First-principles data

V7O15 (C2/m) by r²SCAN+U (remark: the magnetic order is undecided) → largest atom-resolved magnetic moment 1.29 μ_B, magnetization 0.23 T, magnitude of the spin polarization at the Fermi level 100 %
K3Cu3NiF12 (R-3m) by r2SCAN → largest atom-resolved magnetic moment 1.57 μ_B, magnetization 0.10 T, magnitude of the spin polarization at the Fermi level 100 %
La2CuRuO6 (P21/c) by r2SCAN → largest atom-resolved magnetic moment 1.27 μ_B, magnetization 0.28 T, magnitude of the spin polarization at the Fermi level 100 %, energy of the lowest non-ferromagnetic order relative to the ferromagnetic state 15 meV per magnetic atom
Cu3Mn4ZrO12 (Im-3) by r2SCAN → largest atom-resolved magnetic moment 2.90 μ_B, magnetization 0.68 T, magnitude of the spin polarization at the Fermi level 100 %
Sr4Cu2Fe2O9 (P4/mmm) by r²SCAN+rVV10 → largest atom-resolved magnetic moment 3.37 μ_B, magnetization 0.00 T, energy of the lowest non-ferromagnetic order relative to the ferromagnetic state -199.1 meV per magnetic atom
RbGdS4 (P4/nbm) by r2SCAN → largest atom-resolved magnetic moment 6.99 μ_B, magnetization 0.00 T, energy of the lowest non-ferromagnetic order relative to the ferromagnetic state -4 meV per magnetic atom
RbKCoO3 (Ama2) by r²SCAN+U → largest atom-resolved magnetic moment 2.85 μ_B, magnetization 0.00 T, energy of the lowest non-ferromagnetic order relative to the ferromagnetic state -308.6 meV per magnetic atom
tetragonal CoSe by r2SCAN → largest atom-resolved magnetic moment 1.80 μ_B, magnetization 0.00 T, magnitude of the spin polarization at the Fermi level 0.0 %, energy of the lowest non-ferromagnetic order relative to the ferromagnetic state -73 meV per magnetic atom
NaNiInF6 (P312) by r²SCAN+U (remark: the magnetic order is undecided) → largest atom-resolved magnetic moment 1.75 μ_B, magnetization 0.19 T, energy of the lowest non-ferromagnetic order relative to the ferromagnetic state 0.0 meV per magnetic atom
Ba2Ta4O11 (Pm) by PBE → largest atom-resolved magnetic moment 0.31 μ_B, magnetization 0.00 T, magnitude of the spin polarization at the Fermi level 0.0 %, energy of the lowest non-ferromagnetic order relative to the ferromagnetic state -12 meV per magnetic atom
Mn2Fe3VO8 (Cm) by r²SCAN+U → largest atom-resolved magnetic moment 4.11 μ_B, magnetization 0.23 T
Co2VO4 (I41/amd) by r²SCAN+U+rVV10 → largest atom-resolved magnetic moment 2.59 μ_B, magnetization 0.80 T, energy of the lowest non-ferromagnetic order relative to the ferromagnetic state 8 meV per magnetic atom; vs experimental value: Co2VO4 (spinel, Fd-3m): saturation moment per atom 0.03 μB (4 K)
U2Ni21B6 (Fm-3m) by r2SCAN (remark: the magnetic order is undecided) → largest atom-resolved magnetic moment 0.47 μ_B, magnetization 0.03 T, magnitude of the spin polarization at the Fermi level 7 %
MgVICl3 (P2/m) by r²SCAN+U → largest atom-resolved magnetic moment 2.40 μ_B, magnetization 0.00 T, energy of the lowest non-ferromagnetic order relative to the ferromagnetic state -115 meV per magnetic atom
Li2FeO3 (P31) by r²SCAN+U → largest atom-resolved magnetic moment 3.34 μ_B, magnetization 0.93 T, energy of the lowest non-ferromagnetic order relative to the ferromagnetic state 26 meV per magnetic atom
VCrAs2 (Pmn21) by PBEsol → largest atom-resolved magnetic moment 0.82 μ_B, magnetization 0.00 T, magnitude of the spin polarization at the Fermi level 0.0 %, energy of the lowest non-ferromagnetic order relative to the ferromagnetic state -8 meV per magnetic atom
Gd4Ni3 (I-43d) by PBE → largest atom-resolved magnetic moment 6.93 μ_B, magnetization 0.00 T, magnitude of the spin polarization at the Fermi level 0.0 %, energy of the lowest non-ferromagnetic order relative to the ferromagnetic state -16 meV per magnetic atom
IrOsO4 (Cmmm) by r2SCAN → largest atom-resolved magnetic moment 0.25 μ_B, magnetization 0.00 T, magnitude of the spin polarization at the Fermi level 0.0 %, energy of the lowest non-ferromagnetic order relative to the ferromagnetic state -9.7 meV per magnetic atom
Na2Li3Mn3O8 (P2/m) by r²SCAN+U → largest atom-resolved magnetic moment 3.32 μ_B
Fe2O2BrF (P21/m) by r²SCAN+rVV10 → largest atom-resolved magnetic moment 3.78 μ_B, magnetization 0.00 T, energy of the lowest non-ferromagnetic order relative to the ferromagnetic state -187 meV per magnetic atom
NaSrCo2F7 (Imma) by r2SCAN → largest atom-resolved magnetic moment 2.60 μ_B, magnetization 0.00 T
Na2Gd7C4F7 (R-3m) by PBE → largest atom-resolved magnetic moment 6.93 μ_B, magnetization 0.25 T, magnitude of the spin polarization at the Fermi level 100 %
Co16C (Im-3m) by r2SCAN → largest atom-resolved magnetic moment 2.06 μ_B, magnetization 1.83 T, magnitude of the spin polarization at the Fermi level 70 %, energy of the lowest non-ferromagnetic order relative to the ferromagnetic state 198.1 meV per magnetic atom
CoB (I41/amd) by r2SCAN → largest atom-resolved magnetic moment 0.34 μ_B, magnitude of the spin polarization at the Fermi level 26 %
NiPt3O6 (Cmmm) by r²SCAN+U → largest atom-resolved magnetic moment 1.73 μ_B, magnetization 0.00 T, energy of the lowest non-ferromagnetic order relative to the ferromagnetic state -4 meV per magnetic atom
Mn5Ga2Cl12 (Pm) by r²SCAN+U+rVV10 (remark: the magnetic order is undecided) → largest atom-resolved magnetic moment 4.51 μ_B, magnetization 0.62 T, energy of the lowest non-ferromagnetic order relative to the ferromagnetic state -0.3 meV per magnetic atom
Mn3RhAl4 (Im-3m) by r2SCAN → largest atom-resolved magnetic moment 3.30 μ_B, magnetization 1.01 T, magnitude of the spin polarization at the Fermi level 6 %, energy of the lowest non-ferromagnetic order relative to the ferromagnetic state 68.3 meV per magnetic atom
BeNi2F9 (P1) by r²SCAN+U (remark: the magnetic order is undecided) → largest atom-resolved magnetic moment 2.21 μ_B, magnetization 0.28 T, energy of the lowest non-ferromagnetic order relative to the ferromagnetic state 0.0 meV per magnetic atom
CaMnCoGe2 (P4/mmm) by r2SCAN → largest atom-resolved magnetic moment 3.59 μ_B, magnetization 0.00 T, magnitude of the spin polarization at the Fermi level 0.0 %, energy of the lowest non-ferromagnetic order relative to the ferromagnetic state -107 meV per magnetic atom
Mg3W2Cl12 (P-31m) by r²SCAN+U → largest atom-resolved magnetic moment 1.92 μ_B, magnetization 0.00 T, energy of the lowest non-ferromagnetic order relative to the ferromagnetic state -22 meV per magnetic atom
Na5Tl3Fe2O10 (C2/m) by r²SCAN+U (remark: the magnetic order is undecided) → largest atom-resolved magnetic moment 3.99 μ_B, magnetization 0.47 T, energy of the lowest non-ferromagnetic order relative to the ferromagnetic state 0.0 meV per magnetic atom
Eu6Sn2NF (Fm-3m) by r2SCAN → largest atom-resolved magnetic moment 6.66 μ_B, magnetization 1.89 T, magnitude of the spin polarization at the Fermi level 98 %, energy of the lowest non-ferromagnetic order relative to the ferromagnetic state 16 meV per magnetic atom